compound & system & method & remark & result \\
\hline
metathesis reaction IrCl(CO)$_{3}$ + Zn(C$_{2}$H$_{5}$)$_{2}$ → Ir(C$_{2}$H$_{5}$)(CO)$_{3}$ + Zn(C$_{2}$H$_{5}$)Cl in the gas phase & - & transition-state theory with Eckart tunneling on r2SCAN-D4//ωB97X-D3(BJ) & not checked against measurements; overstated, as the saddle lies below the reactants & base-10 logarithm of the limiting high-pressure rate constant k$_{∞}$ in cm³ molecule⁻¹ s⁻¹ at 100 °C -13.0; base-10 logarithm of the limiting high-pressure rate constant k$_{∞}$ in cm³ molecule⁻¹ s⁻¹ at 200 °C -13.7; base-10 logarithm of the limiting high-pressure rate constant k$_{∞}$ in cm³ molecule⁻¹ s⁻¹ at 300 °C -14.1; base-10 logarithm of the limiting high-pressure rate constant k$_{∞}$ in cm³ molecule⁻¹ s⁻¹ at 400 °C -14.4 \\
the gas-phase abstraction HfI4 + SiH3 → HfI3 + SiH3I & - & transition-state theory with Eckart tunneling on PW6B95-D3(BJ)//ωB97X-D3(BJ) & not checked against measurements; a lower saddle may exist; strong spin-orbit coupling is left out & base-10 logarithm of the limiting high-pressure rate constant k$_{∞}$ in cm³ molecule⁻¹ s⁻¹ at 100 °C -17.9; base-10 logarithm of the limiting high-pressure rate constant k$_{∞}$ in cm³ molecule⁻¹ s⁻¹ at 200 °C -17.1; base-10 logarithm of the limiting high-pressure rate constant k$_{∞}$ in cm³ molecule⁻¹ s⁻¹ at 300 °C -16.5; base-10 logarithm of the limiting high-pressure rate constant k$_{∞}$ in cm³ molecule⁻¹ s⁻¹ at 400 °C -16.1 \\
protonolysis reaction SiHCl$_{3}$(g) + HCOOH(g) → SiCl$_{3}$OCHO(g) + H$_{2}$(g) & - & transition-state theory with Eckart tunneling on r2SCAN-D4//ωB97X-D3(BJ) & the same calculation in ωB97M-V missed its lab check on rates & base-10 logarithm of the limiting high-pressure rate constant k$_{∞}$ in cm³ molecule⁻¹ s⁻¹ at 100 °C -25.6; base-10 logarithm of the limiting high-pressure rate constant k$_{∞}$ in cm³ molecule⁻¹ s⁻¹ at 200 °C -23.3; base-10 logarithm of the limiting high-pressure rate constant k$_{∞}$ in cm³ molecule⁻¹ s⁻¹ at 300 °C -21.7; base-10 logarithm of the limiting high-pressure rate constant k$_{∞}$ in cm³ molecule⁻¹ s⁻¹ at 400 °C -20.6 \\
abstraction AlF$_{3}$(g) + H(g) → AlF$_{2}$(g) + HF(g) & - & transition-state theory with Eckart tunneling on PBE0-D3(BJ)//ωB97X-D3(BJ) & - & base-10 logarithm of the limiting high-pressure rate constant k$_{∞}$ in cm³ molecule⁻¹ s⁻¹ at 100 °C -19.3; base-10 logarithm of the limiting high-pressure rate constant k$_{∞}$ in cm³ molecule⁻¹ s⁻¹ at 200 °C -17.3; base-10 logarithm of the limiting high-pressure rate constant k$_{∞}$ in cm³ molecule⁻¹ s⁻¹ at 300 °C -16.1; base-10 logarithm of the limiting high-pressure rate constant k$_{∞}$ in cm³ molecule⁻¹ s⁻¹ at 400 °C -15.2 \\
the gas-phase oxidative addition RhCl(CO)2 + SiH4 → RhH(SiH3)Cl(CO)2 & - & transition-state theory with Eckart tunneling on PBE0-D3(BJ)//ωB97X-D3(BJ) & the same calculation in ωB97M-V missed its lab check on rates; in ωB97M-V at 300 °C it's limited by collisions, so only an upper bound; a lower saddle may exist; overstated, as the saddle lies below the reactants; may be far slower at low pressure & base-10 logarithm of the limiting high-pressure rate constant k$_{∞}$ in cm³ molecule⁻¹ s⁻¹ at 100 °C -9.4; base-10 logarithm of the limiting high-pressure rate constant k$_{∞}$ in cm³ molecule⁻¹ s⁻¹ at 200 °C -9.3; base-10 logarithm of the limiting high-pressure rate constant k$_{∞}$ in cm³ molecule⁻¹ s⁻¹ at 300 °C -9.3; base-10 logarithm of the limiting high-pressure rate constant k$_{∞}$ in cm³ molecule⁻¹ s⁻¹ at 400 °C -9.3 \\
silyl-transfer reaction WF$_{6}$ + Si$_{2}$H$_{6}$ → W(SiH$_{3}$)F$_{5}$ + SiH$_{3}$F in the gas phase & - & transition-state theory with Eckart tunneling on CCSD(T)//ωB97X-D3(BJ) & not checked against measurements; its basis overbinds saddles with such heavy atoms, so the barrier is probably too low & base-10 logarithm of the limiting high-pressure rate constant k$_{∞}$ in cm³ molecule⁻¹ s⁻¹ at 100 °C -42.5; base-10 logarithm of the limiting high-pressure rate constant k$_{∞}$ in cm³ molecule⁻¹ s⁻¹ at 200 °C -36.6; base-10 logarithm of the limiting high-pressure rate constant k$_{∞}$ in cm³ molecule⁻¹ s⁻¹ at 300 °C -32.7; base-10 logarithm of the limiting high-pressure rate constant k$_{∞}$ in cm³ molecule⁻¹ s⁻¹ at 400 °C -29.9 \\
gas-phase abstraction Ir(EtCp)(chd) + H → Ir(cyclo[C(CHCH3)CHCHCHCH])(chd) + H2 & chd: 1,3-cyclohexadiene & transition-state theory with Eckart tunneling on PBE0-D3(BJ)//ωB97X-D3(BJ) & not checked against measurements & base-10 logarithm of the limiting high-pressure rate constant k$_{∞}$ in cm³ molecule⁻¹ s⁻¹ at 100 °C -12.1; base-10 logarithm of the limiting high-pressure rate constant k$_{∞}$ in cm³ molecule⁻¹ s⁻¹ at 200 °C -11.8; base-10 logarithm of the limiting high-pressure rate constant k$_{∞}$ in cm³ molecule⁻¹ s⁻¹ at 300 °C -11.6; base-10 logarithm of the limiting high-pressure rate constant k$_{∞}$ in cm³ molecule⁻¹ s⁻¹ at 400 °C -11.4 \\
gas-phase reaction between WOF$_{4}$ and SiH$_{4}$ yielding the addition product W(SiH$_{3}$)(OH)F$_{4}$ & - & transition-state theory with Eckart tunneling on CCSD(T)//ωB97X-D3(BJ) & not checked against measurements; may be far slower at low pressure; its basis overbinds saddles with such heavy atoms, so the barrier is probably too low & base-10 logarithm of the limiting high-pressure rate constant k$_{∞}$ in cm³ molecule⁻¹ s⁻¹ at 100 °C -43.0; base-10 logarithm of the limiting high-pressure rate constant k$_{∞}$ in cm³ molecule⁻¹ s⁻¹ at 200 °C -36.7; base-10 logarithm of the limiting high-pressure rate constant k$_{∞}$ in cm³ molecule⁻¹ s⁻¹ at 300 °C -32.5; base-10 logarithm of the limiting high-pressure rate constant k$_{∞}$ in cm³ molecule⁻¹ s⁻¹ at 400 °C -29.5 \\
the gas-phase protolysis TiCl4 + HI → TiCl3I + HCl & - & transition-state theory with Eckart tunneling on r2SCAN-D4//ωB97X-D3(BJ) & the same calculation in ωB97M-V missed its lab check on rates & base-10 logarithm of the limiting high-pressure rate constant k$_{∞}$ in cm³ molecule⁻¹ s⁻¹ at 100 °C -19.8; base-10 logarithm of the limiting high-pressure rate constant k$_{∞}$ in cm³ molecule⁻¹ s⁻¹ at 200 °C -18.2; base-10 logarithm of the limiting high-pressure rate constant k$_{∞}$ in cm³ molecule⁻¹ s⁻¹ at 300 °C -17.1; base-10 logarithm of the limiting high-pressure rate constant k$_{∞}$ in cm³ molecule⁻¹ s⁻¹ at 400 °C -16.3 \\
gas-phase activation of NH$_{3}$ by Rh(acac) to give the oxidative addition product RhH(acac)(NH$_{2}$) & acac: acetylacetonate & transition-state theory with Eckart tunneling on r2SCAN-D4//ωB97X-D3(BJ) & the same calculation in ωB97M-V missed its lab check on rates; a ground state's spin is unsure; needs a change of spin, so may be far slower; may be far slower at low pressure & log10 of the high-pressure-limit rate constant (cm³ molecule⁻¹ s⁻¹) for the singlet pathway at 100 °C -9.3; log10 of the high-pressure-limit rate constant (cm³ molecule⁻¹ s⁻¹) for the singlet pathway at 200 °C -9.3; log10 of the high-pressure-limit rate constant (cm³ molecule⁻¹ s⁻¹) for the singlet pathway at 300 °C -9.7; log10 of the high-pressure-limit rate constant (cm³ molecule⁻¹ s⁻¹) for the singlet pathway at 400 °C -10.2 \\
the gas-phase ligand exchange MoCl5 + Zn(C2H5)2 → Mo(C2H5)Cl4 + Zn(C2H5)Cl & - & transition-state theory with Eckart tunneling on r2SCAN-D4//ωB97X-D3(BJ) & not checked against measurements; overstated, as the saddle lies below the reactants & base-10 logarithm of the limiting high-pressure rate constant k$_{∞}$ in cm³ molecule⁻¹ s⁻¹ at 100 °C -13.0; base-10 logarithm of the limiting high-pressure rate constant k$_{∞}$ in cm³ molecule⁻¹ s⁻¹ at 200 °C -13.7; base-10 logarithm of the limiting high-pressure rate constant k$_{∞}$ in cm³ molecule⁻¹ s⁻¹ at 300 °C -14.1; base-10 logarithm of the limiting high-pressure rate constant k$_{∞}$ in cm³ molecule⁻¹ s⁻¹ at 400 °C -14.4 \\
gas-phase reaction Hf(CH3O)3Cp + SiF(OH)(OSiH3)2 → Hf(OSiF(OSiH3)2)(CH3O)2Cp + CH3OH & second reactant: a molecular model of a silanol beside a fluoride; surface modeled: silica & transition-state theory with Eckart tunneling on PW6B95-D3(BJ)//ωB97X-D3(BJ) & not checked against measurements; overstated, as the saddle lies below the reactants & base-10 logarithm of the limiting high-pressure rate constant k$_{∞}$ in cm³ molecule⁻¹ s⁻¹ at 100 °C -12.7; base-10 logarithm of the limiting high-pressure rate constant k$_{∞}$ in cm³ molecule⁻¹ s⁻¹ at 200 °C -14.0; base-10 logarithm of the limiting high-pressure rate constant k$_{∞}$ in cm³ molecule⁻¹ s⁻¹ at 300 °C -14.7; base-10 logarithm of the limiting high-pressure rate constant k$_{∞}$ in cm³ molecule⁻¹ s⁻¹ at 400 °C -15.3 \\
gas-phase ligand exchange MoH2Cp2 + AlCl3 → MoHCp2Cl + AlHCl2 & - & transition-state theory with Eckart tunneling on ωB97M-V//ωB97X-D3(BJ) & not checked against measurements; the pair may be trapped as a complex & base-10 logarithm of the limiting high-pressure rate constant k$_{∞}$ in cm³ molecule⁻¹ s⁻¹ at 100 °C -20.8; base-10 logarithm of the limiting high-pressure rate constant k$_{∞}$ in cm³ molecule⁻¹ s⁻¹ at 200 °C -18.5; base-10 logarithm of the limiting high-pressure rate constant k$_{∞}$ in cm³ molecule⁻¹ s⁻¹ at 300 °C -17.7; base-10 logarithm of the limiting high-pressure rate constant k$_{∞}$ in cm³ molecule⁻¹ s⁻¹ at 400 °C -17.3 \\
gas-phase abstraction from SnCl$_{4}$ by SiH$_{3}$ to form SnCl$_{3}$ and SiH$_{3}$Cl & - & transition-state theory with Eckart tunneling on ωB97M-V//ωB97X-D3(BJ) & overstated, as the saddle lies below the reactants & base-10 logarithm of the limiting high-pressure rate constant k$_{∞}$ in cm³ molecule⁻¹ s⁻¹ at 100 °C -14.1; base-10 logarithm of the limiting high-pressure rate constant k$_{∞}$ in cm³ molecule⁻¹ s⁻¹ at 200 °C -13.8; base-10 logarithm of the limiting high-pressure rate constant k$_{∞}$ in cm³ molecule⁻¹ s⁻¹ at 300 °C -13.6; base-10 logarithm of the limiting high-pressure rate constant k$_{∞}$ in cm³ molecule⁻¹ s⁻¹ at 400 °C -13.5 \\
gas-phase reaction Mo(CO)5 + cyclo[NHSiH2NHSiH2] → MoH(cyclo[NSiH2NHSiH2])(CO)5 & second reactant: a molecular model of a silazane ring of two Si; surface modeled: silicon nitride & transition-state theory with Eckart tunneling on r2SCAN-D4//ωB97X-D3(BJ) & not checked against measurements; a structure keeps a stray imaginary mode & base-10 logarithm of the limiting high-pressure rate constant k$_{∞}$ in cm³ molecule⁻¹ s⁻¹ at 100 °C -25.6; base-10 logarithm of the limiting high-pressure rate constant k$_{∞}$ in cm³ molecule⁻¹ s⁻¹ at 200 °C -23.3; base-10 logarithm of the limiting high-pressure rate constant k$_{∞}$ in cm³ molecule⁻¹ s⁻¹ at 300 °C -21.8; base-10 logarithm of the limiting high-pressure rate constant k$_{∞}$ in cm³ molecule⁻¹ s⁻¹ at 400 °C -20.7 \\
gas-phase reaction Si(CH3)3(NHSi(CH3)3) + SiF(OSiH3)3 → SiF(CH3)3 + Si(CH3)3(NHSi(OSiH3)3) & second reactant: a molecular model of a fluoride; surface modeled: silica & transition-state theory with Eckart tunneling on PBE0-D3(BJ)//ωB97X-D3(BJ) & not checked against measurements; part of the path wasn't followed, so the barrier may be higher & base-10 logarithm of the limiting high-pressure rate constant k$_{∞}$ in cm³ molecule⁻¹ s⁻¹ at 100 °C -32.4; base-10 logarithm of the limiting high-pressure rate constant k$_{∞}$ in cm³ molecule⁻¹ s⁻¹ at 200 °C -29.5; base-10 logarithm of the limiting high-pressure rate constant k$_{∞}$ in cm³ molecule⁻¹ s⁻¹ at 300 °C -27.5; base-10 logarithm of the limiting high-pressure rate constant k$_{∞}$ in cm³ molecule⁻¹ s⁻¹ at 400 °C -26.1 \\
the gas-phase oxidative addition Mo(CO)5 + CH4 → MoH(CH3)(CO)5 & - & transition-state theory with Eckart tunneling on CCSD(T)//ωB97X-D3(BJ) & the same calculation in ωB97M-V missed its lab check on rates; may be far slower at low pressure; its basis overbinds saddles with such heavy atoms, so the barrier is probably too low & base-10 logarithm of the limiting high-pressure rate constant k$_{∞}$ in cm³ molecule⁻¹ s⁻¹ at 100 °C -25.3; base-10 logarithm of the limiting high-pressure rate constant k$_{∞}$ in cm³ molecule⁻¹ s⁻¹ at 200 °C -22.5; base-10 logarithm of the limiting high-pressure rate constant k$_{∞}$ in cm³ molecule⁻¹ s⁻¹ at 300 °C -20.6; base-10 logarithm of the limiting high-pressure rate constant k$_{∞}$ in cm³ molecule⁻¹ s⁻¹ at 400 °C -19.3 \\
protonolysis reaction TaBr$_{5}$(g) + N$_{2}$H$_{4}$(g) → Ta(NH$_{2}$NH)Br$_{4}$(g) + HBr(g) & - & transition-state theory with Eckart tunneling on PW6B95-D3(BJ)//ωB97X-D3(BJ) & the same calculation in ωB97M-V missed its lab check on rates; overstated, as the saddle lies below the reactants & base-10 logarithm of the limiting high-pressure rate constant k$_{∞}$ in cm³ molecule⁻¹ s⁻¹ at 100 °C -12.6; base-10 logarithm of the limiting high-pressure rate constant k$_{∞}$ in cm³ molecule⁻¹ s⁻¹ at 200 °C -13.2; base-10 logarithm of the limiting high-pressure rate constant k$_{∞}$ in cm³ molecule⁻¹ s⁻¹ at 300 °C -13.6; base-10 logarithm of the limiting high-pressure rate constant k$_{∞}$ in cm³ molecule⁻¹ s⁻¹ at 400 °C -13.8 \\
abstraction Si(OCH$_{3}$)$_{4}$(g) + H(g) → Si(OCH$_{2}$)(OCH$_{3}$)$_{3}$(g) + H$_{2}$(g) & - & transition-state theory with Eckart tunneling on PW6B95-D3(BJ)//ωB97X-D3(BJ) & - & base-10 logarithm of the limiting high-pressure rate constant k$_{∞}$ in cm³ molecule⁻¹ s⁻¹ at 100 °C -13.0; base-10 logarithm of the limiting high-pressure rate constant k$_{∞}$ in cm³ molecule⁻¹ s⁻¹ at 200 °C -12.5; base-10 logarithm of the limiting high-pressure rate constant k$_{∞}$ in cm³ molecule⁻¹ s⁻¹ at 300 °C -12.1; base-10 logarithm of the limiting high-pressure rate constant k$_{∞}$ in cm³ molecule⁻¹ s⁻¹ at 400 °C -11.8 \\
silyl-transfer reaction RhCl(CO)$_{2}$ + SiH$_{4}$ → Rh(SiH$_{3}$)(CO)$_{2}$ + HCl in the gas phase & - & transition-state theory with Eckart tunneling on CCSD(T)//ωB97X-D3(BJ) & not checked against measurements; its basis overbinds saddles with such heavy atoms, so the barrier is probably too low & base-10 logarithm of the limiting high-pressure rate constant k$_{∞}$ in cm³ molecule⁻¹ s⁻¹ at 100 °C -14.5; base-10 logarithm of the limiting high-pressure rate constant k$_{∞}$ in cm³ molecule⁻¹ s⁻¹ at 200 °C -14.2; base-10 logarithm of the limiting high-pressure rate constant k$_{∞}$ in cm³ molecule⁻¹ s⁻¹ at 300 °C -13.9; base-10 logarithm of the limiting high-pressure rate constant k$_{∞}$ in cm³ molecule⁻¹ s⁻¹ at 400 °C -13.7 \\
silyl-transfer reaction SiH$_{2}$Cl$_{2}$ + Si$_{2}$Cl$_{6}$ → SiH$_{2}$ClSiCl$_{3}$ + SiCl$_{4}$ in the gas phase & - & transition-state theory with Eckart tunneling on r2SCAN-D4//ωB97X-D3(BJ) & not checked against measurements & base-10 logarithm of the limiting high-pressure rate constant k$_{∞}$ in cm³ molecule⁻¹ s⁻¹ at 100 °C -52.0; base-10 logarithm of the limiting high-pressure rate constant k$_{∞}$ in cm³ molecule⁻¹ s⁻¹ at 200 °C -44.2; base-10 logarithm of the limiting high-pressure rate constant k$_{∞}$ in cm³ molecule⁻¹ s⁻¹ at 300 °C -39.1; base-10 logarithm of the limiting high-pressure rate constant k$_{∞}$ in cm³ molecule⁻¹ s⁻¹ at 400 °C -35.5 \\
metathesis reaction NbCl$_{5}$ + SiH(CH$_{3}$)$_{3}$ → NbHCl$_{4}$ + SiCl(CH$_{3}$)$_{3}$ in the gas phase & - & transition-state theory with Eckart tunneling on ωB97M-V//ωB97X-D3(BJ) & not checked against measurements & base-10 logarithm of the limiting high-pressure rate constant k$_{∞}$ in cm³ molecule⁻¹ s⁻¹ at 100 °C -20.7; base-10 logarithm of the limiting high-pressure rate constant k$_{∞}$ in cm³ molecule⁻¹ s⁻¹ at 200 °C -19.5; base-10 logarithm of the limiting high-pressure rate constant k$_{∞}$ in cm³ molecule⁻¹ s⁻¹ at 300 °C -18.6; base-10 logarithm of the limiting high-pressure rate constant k$_{∞}$ in cm³ molecule⁻¹ s⁻¹ at 400 °C -18.0 \\
the gas-phase silylation Ni(tmeda)Cl2 + Si2H6 → Ni(tmeda)(SiH3)Cl + SiH3Cl & tmeda: tetramethylethylenediamine & transition-state theory with Eckart tunneling on ωB97M-V//ωB97X-D3(BJ) & not checked against measurements; needs a change of spin, so may be far slower & log10 of the high-pressure-limit rate constant (cm³ molecule⁻¹ s⁻¹) for the singlet pathway at 100 °C -30.4; log10 of the high-pressure-limit rate constant (cm³ molecule⁻¹ s⁻¹) for the singlet pathway at 200 °C -27.3; log10 of the high-pressure-limit rate constant (cm³ molecule⁻¹ s⁻¹) for the singlet pathway at 300 °C -25.3; log10 of the high-pressure-limit rate constant (cm³ molecule⁻¹ s⁻¹) for the singlet pathway at 400 °C -23.8 \\
gas-phase ligand exchange Pt(MeCp)(CH3)3 + AlCl3 → Pt(MeCp)(CH3)2Cl + Al(CH3)Cl2 & - & transition-state theory with Eckart tunneling on r2SCAN-D4//ωB97X-D3(BJ) & not checked against measurements & base-10 logarithm of the limiting high-pressure rate constant k$_{∞}$ in cm³ molecule⁻¹ s⁻¹ at 100 °C -23.8; base-10 logarithm of the limiting high-pressure rate constant k$_{∞}$ in cm³ molecule⁻¹ s⁻¹ at 200 °C -22.2; base-10 logarithm of the limiting high-pressure rate constant k$_{∞}$ in cm³ molecule⁻¹ s⁻¹ at 300 °C -21.1; base-10 logarithm of the limiting high-pressure rate constant k$_{∞}$ in cm³ molecule⁻¹ s⁻¹ at 400 °C -20.2 \\
gas-phase reaction Hf(CH3O)(MeCp)2(CH3) + Si(OH)(NH2)3 → Hf(OSi(NH2)3)(CH3O)(MeCp)(CH3) + MeCpH & second reactant: a molecular model of a silanol on nitride; surface modeled: silicon nitride; MeCpH: 1-methylcyclopentadiene & transition-state theory with Eckart tunneling on ωB97M-V//ωB97X-D3(BJ) & not checked against measurements & base-10 logarithm of the limiting high-pressure rate constant k$_{∞}$ in cm³ molecule⁻¹ s⁻¹ at 100 °C -22.9; base-10 logarithm of the limiting high-pressure rate constant k$_{∞}$ in cm³ molecule⁻¹ s⁻¹ at 200 °C -21.7; base-10 logarithm of the limiting high-pressure rate constant k$_{∞}$ in cm³ molecule⁻¹ s⁻¹ at 300 °C -20.9; base-10 logarithm of the limiting high-pressure rate constant k$_{∞}$ in cm³ molecule⁻¹ s⁻¹ at 400 °C -20.3 \\
metathesis reaction MoF$_{6}$ + Zn(C$_{2}$H$_{5}$)$_{2}$ → Mo(C$_{2}$H$_{5}$)F$_{5}$ + Zn(C$_{2}$H$_{5}$)F in the gas phase & - & transition-state theory with Eckart tunneling on ωB97M-V//ωB97X-D3(BJ) & not checked against measurements & base-10 logarithm of the limiting high-pressure rate constant k$_{∞}$ in cm³ molecule⁻¹ s⁻¹ at 100 °C -20.9; base-10 logarithm of the limiting high-pressure rate constant k$_{∞}$ in cm³ molecule⁻¹ s⁻¹ at 200 °C -19.7; base-10 logarithm of the limiting high-pressure rate constant k$_{∞}$ in cm³ molecule⁻¹ s⁻¹ at 300 °C -18.9; base-10 logarithm of the limiting high-pressure rate constant k$_{∞}$ in cm³ molecule⁻¹ s⁻¹ at 400 °C -18.4 \\
gas-phase ligand exchange Ru(acac)2(CO)2 + Si2H6 → RuH(acac)(CO)2 + CH3C(O)CHC(CH3)OSiH2SiH3 & acac: acetylacetonate & transition-state theory with Eckart tunneling on PBE0-D3(BJ)//ωB97X-D3(BJ) & not checked against measurements; part of the path wasn't followed, so the barrier may be higher & base-10 logarithm of the limiting high-pressure rate constant k$_{∞}$ in cm³ molecule⁻¹ s⁻¹ at 100 °C -29.0; base-10 logarithm of the limiting high-pressure rate constant k$_{∞}$ in cm³ molecule⁻¹ s⁻¹ at 200 °C -25.9; base-10 logarithm of the limiting high-pressure rate constant k$_{∞}$ in cm³ molecule⁻¹ s⁻¹ at 300 °C -23.9; base-10 logarithm of the limiting high-pressure rate constant k$_{∞}$ in cm³ molecule⁻¹ s⁻¹ at 400 °C -22.5 \\
vapor-phase reaction of NiCl$_{2}$(TMEDA) with SiH$_{2}$Cl$_{2}$ to form NiHCl(TMEDA) and SiHCl$_{3}$ & tmeda: tetramethylethylenediamine & transition-state theory with Eckart tunneling on PBE0-D3(BJ)//ωB97X-D3(BJ) & not checked against measurements & base-10 logarithm of the limiting high-pressure rate constant k$_{∞}$ in cm³ molecule⁻¹ s⁻¹ at 100 °C -20.6; base-10 logarithm of the limiting high-pressure rate constant k$_{∞}$ in cm³ molecule⁻¹ s⁻¹ at 200 °C -19.5; base-10 logarithm of the limiting high-pressure rate constant k$_{∞}$ in cm³ molecule⁻¹ s⁻¹ at 300 °C -18.9; base-10 logarithm of the limiting high-pressure rate constant k$_{∞}$ in cm³ molecule⁻¹ s⁻¹ at 400 °C -18.5 \\
gas-phase protolysis Si(CH3)3(N(CH3)2) + N2H4 → Si(CH3)2(N(CH3)2)(NHNH2) + CH4 & - & transition-state theory with Eckart tunneling on PBE0-D3(BJ)//ωB97X-D3(BJ) & the same calculation in ωB97M-V missed its lab check on rates & base-10 logarithm of the limiting high-pressure rate constant k$_{∞}$ in cm³ molecule⁻¹ s⁻¹ at 100 °C -40.9; base-10 logarithm of the limiting high-pressure rate constant k$_{∞}$ in cm³ molecule⁻¹ s⁻¹ at 200 °C -35.5; base-10 logarithm of the limiting high-pressure rate constant k$_{∞}$ in cm³ molecule⁻¹ s⁻¹ at 300 °C -31.9; base-10 logarithm of the limiting high-pressure rate constant k$_{∞}$ in cm³ molecule⁻¹ s⁻¹ at 400 °C -29.4 \\
gas-phase reaction MoCp2 + HOSiH2OSiH2OH → MoH(OSiH2OSiH2OH)Cp2 & second reactant: a molecular model of a pair of neighbouring silanols; surface modeled: silica & transition-state theory with Eckart tunneling on PW6B95-D3(BJ)//ωB97X-D3(BJ) & not checked against measurements; a proton relay through the neighboring OH wasn't searched, and can be far lower; needs a change of spin, so may be far slower & log10 of the high-pressure-limit rate constant (cm³ molecule⁻¹ s⁻¹) for the singlet pathway at 100 °C -17.7; log10 of the high-pressure-limit rate constant (cm³ molecule⁻¹ s⁻¹) for the singlet pathway at 200 °C -17.6; log10 of the high-pressure-limit rate constant (cm³ molecule⁻¹ s⁻¹) for the singlet pathway at 300 °C -17.5; log10 of the high-pressure-limit rate constant (cm³ molecule⁻¹ s⁻¹) for the singlet pathway at 400 °C -17.4 \\
gas-phase oxidative addition Ru(acac)2(CO) + HCl → RuH(acac)2Cl(CO) & acac: acetylacetonate & transition-state theory with Eckart tunneling on PBE0-D3(BJ)//ωB97X-D3(BJ) & the same calculation in ωB97M-V missed its lab check on rates; may be far slower at low pressure & base-10 logarithm of the limiting high-pressure rate constant k$_{∞}$ in cm³ molecule⁻¹ s⁻¹ at 100 °C -20.7; base-10 logarithm of the limiting high-pressure rate constant k$_{∞}$ in cm³ molecule⁻¹ s⁻¹ at 200 °C -19.2; base-10 logarithm of the limiting high-pressure rate constant k$_{∞}$ in cm³ molecule⁻¹ s⁻¹ at 300 °C -18.1; base-10 logarithm of the limiting high-pressure rate constant k$_{∞}$ in cm³ molecule⁻¹ s⁻¹ at 400 °C -17.4 \\
gas-phase abstraction Nb((CH3)3CN)(N(CH3)2)3 + H → Nb((CH3)3CN)(CH3NCH2)(N(CH3)2)2 + H2 & - & transition-state theory with Eckart tunneling on PBE0-D3(BJ)//ωB97X-D3(BJ) & not checked against measurements & base-10 logarithm of the limiting high-pressure rate constant k$_{∞}$ in cm³ molecule⁻¹ s⁻¹ at 100 °C -10.4; base-10 logarithm of the limiting high-pressure rate constant k$_{∞}$ in cm³ molecule⁻¹ s⁻¹ at 200 °C -10.4; base-10 logarithm of the limiting high-pressure rate constant k$_{∞}$ in cm³ molecule⁻¹ s⁻¹ at 300 °C -10.3; base-10 logarithm of the limiting high-pressure rate constant k$_{∞}$ in cm³ molecule⁻¹ s⁻¹ at 400 °C -10.3 \\